Compound	Symmetry	System	Method	Result
Al10Ru2Hf	Cmcm, #63	-	r²SCAN	resistivity times mean free path along worst axis 53.2 ×10⁻¹⁶ Ω m²
CoKCs2F6	Immm, #71	-	r2SCAN+U	gap slope with pressure 0.3 meV/GPa; theoretical gap slope with log volume -0.01 eV; theoretical least direct gap slope with log volume -0.18 eV; log moment slope with log volume 0.01; hydrostatic bulk modulus 40.6 GPa
C6H12Cl6N8O2P6	P-1	-	r2SCAN+rVV10	elastic constant (C24) 3.1 GPa; elastic constant (C25) 1.2 GPa; elastic constant (C26) 1.4 GPa; elastic constant (C34) -1.8 GPa; elastic constant (C35) -2.2 GPa; elastic constant (C36) -0.6 GPa
TaBiS4	C2/m, #12	-	r2SCAN+rVV10	bulk modulus 36 GPa
SnCdGeAsP	P1, #1	119Sn nuclear gamma resonance (NGR) spectrum	r²SCAN	isomer shift against CaSnO3 or SnO2 (Sn) 2.20 mm/s; quadrupole splitting (Sn) 1.27 mm/s; field gradient Vzz (Sn) -15.2 ×10²¹ V/m²; field gradient's asymmetry (Sn) 0.22
MnNi9Ga2	P4/mmm	-	r²SCAN	mean Bader basin volume (Mn) 10.0 Å³; mean Bader basin volume (Ni) 11.3 Å³; mean Bader basin volume (Ga) 11.0 Å³
Cs3AmSb2O6	P-3m1	-	r²SCAN	nearest neighbours (Sb–O) 1.94 Å; nearest neighbours (Am–O) 2.37 Å; nearest neighbours (Cs–O) 3.18 Å
AgBiO5Se	C2/c, #15	-	r2SCAN shifted to the HSE06 gap	refractive index at 589 nm (along b) 2.13; refractive index at 589 nm (nearly perpendicular to the bc plane) 2.16; refractive index at 589 nm (at 4° from c) 2.76
UNdBr6	Amm2, #38	-	r2SCAN+rVV10 shifted to the HSE06 gap	refractive index at long wavelengths 2.09; electronic permittivity 4.37; refractive index at 589 nm 2.24; birefringence at long wavelengths 0.211; birefringence at 589 nm 0.452; onset of direct absorption at 1 per μm 1.80 eV
Tl3Tb5	I4/mcm, #140	-	r²SCAN	plasma frequency 1.92 eV; rms Fermi velocity 2.85 ×10⁵ m/s; resistivity times mean free path 44.7 ×10⁻¹⁶ Ω m²; lowest plasma frequency 1.34 eV; highest plasma frequency 2.73 eV; resistivity times mean free path along best axis 26.2 ×10⁻¹⁶ Ω m²
ordered In0.875Al0.125Sb	F-43m, #216	-	HSE06	theoretical band gap 0.59 eV
MnPb2Cl6	P42/mnm, #136	-	r2SCAN+U+rVV10 shifted to the HSE06 gap	onset of direct absorption at 1 per μm 4.53 eV; theoretical onset above band gap 0.18 eV; onset of direct absorption at 10 per μm 4.81 eV; direct absorption at 589 nm 0.00 per μm; efficiency of an ideal solar cell 0.5 μm thick by direct absorption 0.0 %